* w-aluminum nitride, substitutional Li on the Al site neighboring interstitial H, charge +1, spin 1, about Cs symmetry, nucleus: N with 4 Al at 1.87 to 1.90 Å, 2.91 Å from the atom with the most spin, mean of 2 alike: DD-PBE0 on HSE06 geometries (remark: the ground state is unsure) isotropic hyperfine parameter A_iso of ¹⁴N 1.44 MHz, nitrogen-14 anisotropic hyperfine parameter (A∥ − a)/2 1.49 MHz, ¹⁴N NQCC 0.26 MHz, spin density integrated over the atom's Voronoi cell 0.051 electrons
* c-boron nitride, substitutional Mg on the B site neighboring substitutional Mg on the B site, charge -1, spin 1/2, about C2v symmetry, nucleus: N with 3 B at 1.51 to 1.53 Å and 1 Mg at 1.84 Å, 2.75 Å from the atom with the most spin, mean of 2 alike: DD-PBE0 on HSE06 geometries isotropic hyperfine parameter A_iso of ¹⁴N 5.10 MHz, nitrogen-14 anisotropic hyperfine parameter (A∥ − a)/2 5.69 MHz, ¹⁴N NQCC -2.60 MHz, spin density integrated over the atom's Voronoi cell 0.092 electrons